Computed values

Bi2IrSe5 (P-1) | r2SCAN+rVV10 | ΔHf -0.38 eV/atom
GeIrO3 (P21/c) | r²SCAN | ΔHf -1.29 eV/atom